Relaxed structures from a DFT study of Mg on Ga's site at the threading edge (a-type) dislocation in GaN (P63mc)

They can include metastable forms and reference structures, such as a clean host or a free molecule. Learned potentials proposed many of the starting structures, and made any amorphous part.

The defect in the dipole's cell (Ga339MgN340, charge +1), relaxed in r2SCAN:
680
Lattice="27.1075 0 -0.0001 1.6682 27.6389 -0.0003 0 0 10.3674" pbc="T T T"
Ga 19.461 0.2 0.002
Ga 22.815 0.214 -0.001
Ga 16.085 0.32 0.002
Ga 26.212 0.359 -0.001
Ga 12.688 0.506 0
Ga 5.921 0.685 -0.001
Ga 9.291 0.676 0
Ga 7.613 3.451 0
Ga 18.159 14.045 -0.001
Ga 19.711 16.731 0
Ga 13.775 17.252 0
Ga 10.721 17.388 -0.001
Ga 18.481 19.792 0.003
Ga 15.455 19.982 0.001
Ga 12.35 20.114 0
Ga 24.731 22.489 0.02
Ga 17.472 22.61 0.005
Ga 22.815 25.084 0.012
Ga 19.367 25.201 0.012
Ga 26.248 25.256 0.004
Ga 15.966 25.381 0.002
Ga 12.596 25.549 -0.001
Ga 21.281 19.287 0.099
Ga 20.754 22.463 0.089
N 18.025 8.44 1.947
N 21.16 8.38 1.946
N 24.302 8.415 1.945
N 27.416 8.547 1.944
N 14.93 8.586 1.946
N 3.339 8.771 1.938
N 11.915 8.801 1.938
N 6.154 9.177 1.894
N 9.106 9.193 1.892
N 19.636 11.185 1.938
N 22.704 11.161 1.937
N 16.602 11.336 1.941
N 25.757 11.274 1.937
N 1.648 11.502 1.937
N 13.611 11.552 1.94
N 4.58 11.81 1.925
N 10.68 11.834 1.925
N 7.628 11.943 1.922
N 21.176 13.92 1.927
N 24.2 13.983 1.926
N 18.175 14.074 1.935
N 27.178 14.233 1.933
N 15.199 14.312 1.94
N 3.041 14.501 1.933
N 12.221 14.538 1.936
N 6.086 14.654 1.933
N 9.173 14.665 1.934
N 22.676 16.659 1.909
N 19.73 16.781 1.924
N 25.614 16.943 1.927
N 16.787 17.068 1.939
N 1.479 17.216 1.934
N 13.786 17.269 1.941
N 4.53 17.374 1.937
N 7.628 17.432 1.939
N 10.728 17.397 1.94
N 21.308 19.56 1.92
N 23.979 19.636 1.89
N 18.489 19.813 1.936
N 26.905 19.92 1.928
N 15.456 19.989 1.943
N 2.889 20.072 1.938
N 12.351 20.114 1.946
N 6.038 20.16 1.943
N 9.202 20.175 1.945
N 24.77 22.477 1.949
N 19.458 0.175 1.968
N 22.81 0.188 1.965
N 16.085 0.293 1.968
N 26.213 0.33 1.962
N 2.516 0.504 1.963
N 12.69 0.478 1.967
N 5.921 0.665 1.969
N 9.292 0.657 1.97
N 17.823 2.93 1.962
N 21.139 2.889 1.96
N 24.465 2.934 1.96
N 0.733 3.069 1.962
N 14.473 3.06 1.964
N 4.15 3.257 1.968
N 11.072 3.256 1.969
N 7.614 3.447 1.982
N 19.519 5.631 1.955
N 22.779 5.625 1.955
N 16.253 5.714 1.958
N 26.059 5.7 1.957
N 2.279 5.856 1.963
N 12.946 5.873 1.964
N 5.696 6.129 1.976
N 9.54 6.146 1.976
N 20.83 22.396 1.979
N 17.471 22.582 1.966
N 28.121 22.674 1.954
N 4.324 22.821 1.952
N 14.153 22.766 1.958
N 7.605 22.89 1.953
N 10.874 22.871 1.955
N 22.796 25.051 1.979
N 19.366 25.171 1.978
N 26.257 25.236 1.965
N 2.555 25.409 1.958
N 15.966 25.351 1.966
N 12.596 25.526 1.963
N 5.926 25.555 1.96
N 9.262 25.6 1.962
Mg 22.853 21.369 2.462
Ga 19.475 2.024 2.591
Ga 22.807 2.035 2.59
Ga 16.124 2.135 2.593
Ga 26.177 2.163 2.591
Ga 2.473 2.339 2.594
Ga 12.737 2.319 2.595
Ga 5.907 2.519 2.598
Ga 9.315 2.514 2.598
Ga 21.147 4.728 2.59
Ga 17.869 4.77 2.591
Ga 24.432 4.772 2.59
Ga 0.647 4.899 2.591
Ga 14.565 4.896 2.592
Ga 4.038 5.087 2.598
Ga 11.187 5.091 2.597
Ga 7.61 5.304 2.636
Ga 16.43 7.55 2.592
Ga 19.575 7.468 2.591
Ga 22.741 7.462 2.59
Ga 25.901 7.534 2.591
Ga 1.91 7.675 2.592
Ga 13.335 7.694 2.592
Ga 4.928 7.883 2.592
Ga 10.33 7.898 2.59
Ga 21.165 10.21 2.59
Ga 24.262 10.247 2.59
Ga 18.077 10.274 2.592
Ga 15.037 10.428 2.591
Ga 27.325 10.384 2.59
Ga 3.217 10.613 2.589
Ga 12.046 10.644 2.589
Ga 6.133 10.973 2.591
Ga 9.13 10.986 2.591
Ga 19.637 13.005 2.59
Ga 22.707 12.979 2.588
Ga 25.758 13.101 2.587
Ga 16.617 13.172 2.589
Ga 1.635 13.345 2.586
Ga 13.638 13.399 2.588
Ga 4.601 13.627 2.59
Ga 7.632 13.747 2.591
Ga 10.665 13.65 2.591
Ga 21.175 15.718 2.588
Ga 24.226 15.791 2.581
Ga 18.174 15.899 2.586
Ga 27.179 16.072 2.584
Ga 15.219 16.158 2.589
Ga 3.047 16.333 2.587
Ga 12.221 16.369 2.59
Ga 6.092 16.477 2.589
Ga 9.169 16.487 2.59
Ga 22.69 18.439 2.575
Ga 19.81 18.595 2.577
Ga 25.513 18.779 2.577
Ga 16.901 18.911 2.591
Ga 1.389 19.054 2.583
Ga 13.863 19.106 2.59
Ga 4.485 19.205 2.586
Ga 10.759 19.229 2.589
Ga 7.622 19.263 2.587
Ga 19.111 21.6 2.604
Ga 26.466 21.737 2.565
Ga 15.757 21.811 2.589
Ga 2.702 21.9 2.581
Ga 12.482 21.946 2.587
Ga 5.979 21.992 2.584
Ga 9.232 22.008 2.587
Ga 21.048 24.211 2.602
Ga 24.582 24.271 2.579
Ga 17.621 24.419 2.591
Ga 27.998 24.502 2.581
Ga 14.241 24.603 2.59
Ga 4.269 24.655 2.585
Ga 7.6 24.727 2.588
Ga 10.911 24.709 2.589
Ga 22.804 26.922 2.589
Ga 19.417 27.012 2.597
Ga 26.208 27.065 2.591
Ga 2.511 27.241 2.59
Ga 16.019 27.191 2.593
Ga 5.912 27.396 2.59
Ga 9.271 27.446 2.592
Ga 12.627 27.371 2.592
Ga 7.634 8.444 2.717
N 21.148 4.746 4.548
N 17.869 4.787 4.549
N 24.434 4.795 4.547
N 16.434 7.547 4.537
N 19.576 7.471 4.538
N 22.741 7.467 4.538
N 25.899 7.537 4.536
N 1.902 7.671 4.532
N 13.345 7.684 4.533
N 4.91 7.867 4.524
N 10.351 7.878 4.522
N 7.636 8.159 4.512
N 21.164 10.205 4.532
N 24.268 10.24 4.531
N 18.07 10.262 4.533
N 15.026 10.407 4.533
N 27.335 10.37 4.53
N 3.23 10.595 4.529
N 12.034 10.622 4.53
N 6.151 10.928 4.509
N 9.115 10.941 4.509
N 19.627 12.99 4.526
N 22.711 12.969 4.524
N 16.598 13.146 4.529
N 25.772 13.086 4.524
N 1.65 13.328 4.528
N 13.62 13.373 4.532
N 4.618 13.601 4.522
N 10.649 13.623 4.524
N 7.632 13.723 4.52
N 21.169 15.7 4.514
N 24.233 15.777 4.51
N 18.15 15.865 4.52
N 15.206 16.132 4.533
N 27.174 16.066 4.525
N 3.054 16.313 4.527
N 12.21 16.348 4.532
N 6.096 16.46 4.528
N 9.164 16.471 4.529
N 22.668 18.411 4.475
N 19.746 18.529 4.486
N 25.474 18.8 4.516
N 16.894 18.885 4.531
N 1.381 19.04 4.528
N 13.861 19.091 4.538
N 4.483 19.197 4.534
N 10.758 19.22 4.537
N 7.621 19.257 4.536
N 26.465 21.734 4.548
N 2.695 21.907 4.545
N 5.978 22.001 4.544
N 9.235 22.015 4.546
N 12.491 21.951 4.549
N 28 24.536 4.548
N 4.271 24.681 4.549
N 19.472 2.049 4.556
N 22.811 2.066 4.554
N 16.124 2.155 4.557
N 26.181 2.199 4.553
N 12.734 2.35 4.56
N 2.479 2.378 4.557
N 5.911 2.549 4.568
N 9.312 2.541 4.569
N 0.647 4.927 4.55
N 14.568 4.915 4.552
N 4.041 5.122 4.561
N 11.187 5.121 4.562
N 7.615 5.324 4.596
N 22.986 21.451 4.637
N 19.142 21.556 4.579
N 15.776 21.81 4.558
N 21.1 24.205 4.582
N 24.57 24.343 4.556
N 17.634 24.434 4.56
N 14.245 24.623 4.555
N 7.603 24.747 4.55
N 10.913 24.728 4.552
N 19.425 27.017 4.566
N 22.806 26.964 4.56
N 26.211 27.102 4.556
N 16.019 27.217 4.559
N 2.517 27.279 4.553
N 5.917 27.428 4.556
N 12.624 27.398 4.559
N 9.273 27.471 4.558
Ga 19.461 0.197 5.184
Ga 22.817 0.218 5.182
Ga 16.093 0.306 5.185
Ga 26.212 0.359 5.182
Ga 2.516 0.535 5.182
Ga 12.691 0.502 5.184
Ga 5.921 0.684 5.183
Ga 9.292 0.675 5.184
Ga 17.825 2.947 5.182
Ga 21.14 2.906 5.181
Ga 24.467 2.958 5.18
Ga 0.73 3.095 5.181
Ga 14.478 3.078 5.182
Ga 4.149 3.286 5.182
Ga 11.073 3.281 5.182
Ga 7.614 3.45 5.184
Ga 19.522 5.637 5.179
Ga 22.778 5.634 5.179
Ga 16.26 5.718 5.178
Ga 26.054 5.71 5.177
Ga 2.27 5.864 5.175
Ga 12.956 5.874 5.175
Ga 5.696 6.139 5.174
Ga 9.536 6.154 5.173
Ga 18.027 8.43 5.181
Ga 21.16 8.374 5.18
Ga 24.301 8.41 5.18
Ga 27.411 8.537 5.181
Ga 14.937 8.569 5.182
Ga 3.329 8.756 5.182
Ga 11.926 8.78 5.182
Ga 6.184 9.132 5.168
Ga 9.079 9.147 5.167
Ga 22.708 11.149 5.181
Ga 19.632 11.168 5.182
Ga 16.592 11.312 5.182
Ga 25.765 11.261 5.18
Ga 1.654 11.488 5.179
Ga 13.603 11.53 5.18
Ga 4.596 11.789 5.178
Ga 10.664 11.811 5.178
Ga 7.629 11.927 5.178
Ga 21.175 13.899 5.183
Ga 18.156 14.042 5.182
Ga 24.213 13.971 5.18
Ga 27.188 14.227 5.176
Ga 15.182 14.287 5.18
Ga 3.055 14.485 5.179
Ga 12.204 14.519 5.181
Ga 6.092 14.644 5.18
Ga 9.166 14.654 5.181
Ga 22.688 16.636 5.179
Ga 19.703 16.723 5.183
Ga 16.771 17.044 5.182
Ga 25.601 16.966 5.171
Ga 1.481 17.206 5.178
Ga 13.774 17.253 5.183
Ga 4.532 17.367 5.18
Ga 7.626 17.429 5.181
Ga 10.721 17.389 5.183
Ga 23.886 19.731 5.165
Ga 18.481 19.792 5.183
Ga 26.88 19.924 5.168
Ga 15.458 19.982 5.183
Ga 2.878 20.075 5.177
Ga 12.351 20.114 5.183
Ga 6.033 20.165 5.18
Ga 9.2 20.178 5.181
Ga 24.655 22.495 5.174
Ga 17.528 22.595 5.19
Ga 28.088 22.7 5.172
Ga 4.313 22.841 5.178
Ga 14.167 22.782 5.183
Ga 7.603 22.906 5.18
Ga 10.877 22.886 5.182
Ga 22.821 25.101 5.185
Ga 19.403 25.15 5.192
Ga 26.247 25.254 5.18
Ga 2.55 25.439 5.18
Ga 15.978 25.37 5.186
Ga 12.599 25.547 5.183
Ga 5.925 25.579 5.18
Ga 9.262 25.619 5.182
Ga 21.243 19.264 5.306
Ga 21.157 22.335 5.254
N 22.813 0.19 7.15
N 26.212 0.327 7.146
N 2.516 0.504 7.147
N 17.824 2.929 7.146
N 21.139 2.888 7.144
N 24.466 2.935 7.144
N 0.732 3.068 7.145
N 14.476 3.056 7.148
N 19.519 5.63 7.139
N 22.779 5.625 7.138
N 16.253 5.713 7.142
N 26.06 5.7 7.14
N 2.279 5.857 7.146
N 12.946 5.871 7.147
N 18.025 8.439 7.13
N 21.16 8.38 7.13
N 24.302 8.416 7.129
N 27.416 8.549 7.128
N 14.93 8.585 7.13
N 3.338 8.773 7.121
N 11.915 8.8 7.121
N 6.154 9.177 7.077
N 9.105 9.193 7.076
N 19.636 11.184 7.122
N 22.704 11.163 7.121
N 16.6 11.332 7.124
N 25.756 11.277 7.12
N 1.646 11.506 7.121
N 13.61 11.551 7.123
N 4.579 11.81 7.109
N 10.679 11.834 7.109
N 7.628 11.943 7.106
N 21.176 13.92 7.112
N 24.2 13.99 7.111
N 18.169 14.064 7.118
N 27.173 14.243 7.117
N 15.197 14.31 7.124
N 3.039 14.502 7.117
N 12.219 14.538 7.12
N 6.085 14.654 7.116
N 9.172 14.665 7.117
N 22.676 16.667 7.093
N 19.712 16.758 7.107
N 25.599 16.97 7.107
N 16.781 17.065 7.124
N 1.476 17.219 7.118
N 13.782 17.27 7.125
N 4.529 17.374 7.121
N 7.627 17.433 7.123
N 10.726 17.397 7.124
N 21.241 19.496 7.112
N 23.947 19.7 7.098
N 18.465 19.802 7.119
N 26.912 19.925 7.107
N 15.446 19.989 7.125
N 2.892 20.073 7.121
N 12.347 20.115 7.129
N 6.038 20.16 7.126
N 9.201 20.175 7.129
N 24.725 22.478 7.148
N 28.114 22.68 7.131
N 4.322 22.823 7.135
N 14.164 22.764 7.142
N 7.605 22.89 7.137
N 10.877 22.871 7.139
N 26.253 25.227 7.146
N 2.554 25.409 7.142
N 12.6 25.524 7.147
N 5.926 25.555 7.143
N 9.263 25.599 7.146
N 19.461 0.174 7.152
N 16.092 0.283 7.151
N 12.693 0.474 7.15
N 5.922 0.665 7.153
N 9.293 0.656 7.154
N 4.15 3.257 7.151
N 11.073 3.255 7.153
N 7.614 3.446 7.166
N 5.695 6.129 7.16
N 9.54 6.145 7.159
N 21.044 22.333 7.207
N 17.516 22.572 7.152
N 19.393 25.139 7.159
N 22.813 25.069 7.16
N 15.976 25.343 7.15
Ga 22.659 18.46 7.748
Ga 19.178 21.565 7.733
Ga 19.475 2.023 7.775
Ga 22.808 2.037 7.774
Ga 16.127 2.129 7.775
Ga 26.177 2.162 7.775
Ga 2.474 2.339 7.778
Ga 12.739 2.317 7.778
Ga 5.907 2.519 7.782
Ga 9.316 2.513 7.782
Ga 21.147 4.728 7.774
Ga 17.869 4.769 7.774
Ga 24.433 4.772 7.774
Ga 0.647 4.898 7.775
Ga 14.566 4.893 7.775
Ga 4.038 5.087 7.782
Ga 11.188 5.09 7.781
Ga 7.61 5.304 7.82
Ga 16.43 7.549 7.776
Ga 19.575 7.468 7.775
Ga 22.742 7.462 7.774
Ga 25.901 7.534 7.774
Ga 1.91 7.675 7.776
Ga 13.334 7.693 7.776
Ga 4.928 7.883 7.775
Ga 10.33 7.898 7.774
Ga 21.165 10.21 7.774
Ga 24.262 10.248 7.774
Ga 18.077 10.273 7.775
Ga 15.035 10.426 7.775
Ga 27.324 10.386 7.774
Ga 3.216 10.614 7.772
Ga 12.046 10.643 7.773
Ga 6.133 10.973 7.775
Ga 9.13 10.986 7.775
Ga 19.636 13.005 7.773
Ga 22.707 12.982 7.771
Ga 25.756 13.105 7.77
Ga 16.613 13.166 7.773
Ga 1.631 13.35 7.769
Ga 13.636 13.398 7.772
Ga 4.6 13.628 7.773
Ga 10.664 13.65 7.774
Ga 7.631 13.747 7.774
Ga 21.174 15.722 7.768
Ga 24.222 15.801 7.765
Ga 18.162 15.886 7.771
Ga 27.168 16.086 7.764
Ga 15.214 16.157 7.772
Ga 3.044 16.334 7.77
Ga 12.218 16.369 7.774
Ga 6.091 16.477 7.773
Ga 9.168 16.487 7.774
Ga 19.767 18.568 7.766
Ga 25.51 18.809 7.753
Ga 16.887 18.913 7.773
Ga 1.392 19.057 7.765
Ga 13.858 19.107 7.773
Ga 4.486 19.206 7.769
Ga 10.757 19.229 7.772
Ga 7.622 19.264 7.771
Ga 23.13 21.403 7.797
Ga 26.496 21.727 7.756
Ga 15.776 21.807 7.761
Ga 2.703 21.899 7.762
Ga 12.488 21.946 7.769
Ga 5.979 21.993 7.767
Ga 9.233 22.008 7.77
Ga 21.089 24.195 7.769
Ga 24.578 24.305 7.776
Ga 17.636 24.408 7.771
Ga 28 24.505 7.769
Ga 14.246 24.6 7.772
Ga 4.269 24.655 7.769
Ga 7.601 24.727 7.771
Ga 10.913 24.709 7.772
Ga 22.806 26.931 7.777
Ga 19.426 26.997 7.771
Ga 26.209 27.064 7.773
Ga 2.512 27.242 7.773
Ga 16.023 27.186 7.775
Ga 5.912 27.396 7.774
Ga 9.272 27.446 7.775
Ga 12.628 27.369 7.775
Ga 7.633 8.444 7.901
N 19.473 2.05 9.739
N 22.81 2.064 9.738
N 16.121 2.163 9.739
N 26.181 2.198 9.736
N 2.479 2.378 9.741
N 12.733 2.353 9.743
N 21.148 4.746 9.731
N 17.87 4.788 9.733
N 24.433 4.794 9.731
N 0.646 4.926 9.734
N 14.567 4.918 9.735
N 4.041 5.122 9.745
N 11.187 5.122 9.745
N 16.434 7.548 9.721
N 19.576 7.471 9.722
N 22.741 7.467 9.721
N 25.899 7.536 9.719
N 1.903 7.67 9.715
N 13.345 7.685 9.716
N 4.911 7.867 9.707
N 10.351 7.879 9.706
N 7.637 8.159 9.696
N 21.164 10.205 9.716
N 24.268 10.239 9.715
N 18.07 10.263 9.717
N 15.027 10.408 9.717
N 27.336 10.368 9.714
N 3.232 10.593 9.712
N 12.034 10.622 9.714
N 6.152 10.927 9.693
N 9.116 10.941 9.692
N 19.628 12.992 9.71
N 22.711 12.969 9.708
N 16.6 13.148 9.714
N 25.774 13.083 9.707
N 1.654 13.323 9.71
N 13.621 13.374 9.715
N 4.62 13.599 9.706
N 10.65 13.623 9.707
N 7.633 13.723 9.703
N 21.171 15.703 9.697
N 24.239 15.774 9.694
N 18.155 15.871 9.707
N 15.208 16.134 9.716
N 27.188 16.054 9.705
N 3.06 16.31 9.711
N 12.21 16.347 9.715
N 6.098 16.459 9.711
N 9.166 16.47 9.713
N 22.688 18.404 9.655
N 19.76 18.547 9.689
N 25.531 18.765 9.684
N 16.896 18.891 9.718
N 1.401 19.035 9.712
N 13.861 19.091 9.722
N 4.491 19.196 9.717
N 10.759 19.219 9.721
N 7.624 19.257 9.72
N 19.1 21.576 9.726
N 26.514 21.725 9.721
N 15.763 21.81 9.733
N 2.709 21.907 9.726
N 5.982 22.001 9.727
N 9.235 22.015 9.729
N 12.487 21.95 9.731
N 21.057 24.241 9.749
N 24.573 24.339 9.741
N 17.621 24.444 9.744
N 28.003 24.536 9.734
N 14.241 24.625 9.738
N 4.273 24.682 9.733
N 7.604 24.748 9.734
N 10.912 24.729 9.736
N 19.416 27.04 9.741
N 22.802 26.954 9.749
N 26.212 27.101 9.738
N 16.015 27.223 9.741
N 2.517 27.281 9.737
N 5.918 27.428 9.74
N 12.623 27.399 9.742
N 9.272 27.472 9.742
N 5.911 2.549 9.752
N 9.312 2.541 9.752
N 7.614 5.324 9.779
N 23.18 21.376 9.753
Ga 23.965 19.665 10.349
Ga 2.516 0.536 10.366
Ga 17.825 2.949 10.365
Ga 21.141 2.906 10.365
Ga 24.467 2.957 10.364
Ga 0.73 3.095 10.365
Ga 14.475 3.082 10.365
Ga 4.149 3.286 10.365
Ga 11.072 3.283 10.365
Ga 19.522 5.638 10.363
Ga 22.778 5.634 10.362
Ga 16.26 5.719 10.362
Ga 26.054 5.709 10.361
Ga 2.27 5.864 10.359
Ga 12.955 5.876 10.358
Ga 5.696 6.139 10.357
Ga 9.536 6.155 10.356
Ga 18.028 8.43 10.365
Ga 21.16 8.375 10.364
Ga 24.301 8.409 10.364
Ga 27.411 8.536 10.364
Ga 14.937 8.57 10.366
Ga 3.329 8.755 10.365
Ga 11.926 8.781 10.365
Ga 6.185 9.131 10.352
Ga 9.079 9.147 10.351
Ga 22.708 11.149 10.365
Ga 19.632 11.169 10.366
Ga 16.593 11.314 10.366
Ga 25.766 11.259 10.364
Ga 1.656 11.485 10.362
Ga 13.604 11.53 10.364
Ga 4.597 11.788 10.361
Ga 10.664 11.811 10.362
Ga 7.629 11.927 10.362
Ga 21.175 13.9 10.365
Ga 24.216 13.967 10.362
Ga 27.193 14.22 10.359
Ga 15.183 14.288 10.364
Ga 3.058 14.483 10.362
Ga 12.205 14.519 10.365
Ga 6.093 14.644 10.364
Ga 9.167 14.654 10.365
Ga 22.693 16.632 10.36
Ga 25.62 16.947 10.357
Ga 16.773 17.045 10.366
Ga 1.488 17.201 10.36
Ga 4.535 17.366 10.364
Ga 7.628 17.429 10.365
Ga 26.906 19.916 10.355
Ga 2.889 20.075 10.361
Ga 6.037 20.166 10.364
Ga 9.202 20.179 10.365
Ga 28.109 22.7 10.364
Ga 4.32 22.842 10.362
Ga 14.157 22.784 10.366
Ga 7.604 22.907 10.364
Ga 10.876 22.886 10.365
Ga 2.552 25.44 10.365
Ga 5.926 25.58 10.364
Ga 9.262 25.62 10.366
